Calculated properties

[PET-OMat-S (machine-learned potential)] LiCoAs (lithium cobalt arsenide) (space group P4/nmm), (001) surface plane, 6.1-Å-thick slab: surface energy σ = 0.28 J m-2
[DFT (LDA)] Tl2BiSbSe4 (space group C2/m), (010) surface, 10.5 Å film (remark: doubtful: it includes the strain energy of another functional's geometry): surface energy σ = 0.56 J m-2
[DFT-PBE] HgCd2S2Se (space group P3m1), (11-20) surface plane, 8.5-Å-thick slab: surface energy σ = 0.23 J m-2
[DFT-PBEsol] Ta3N5 (tantalum nitride) (space group Cmcm), (001) surface plane, 10.2-Å-thick slab: surface energy σ = 1.90 J m-2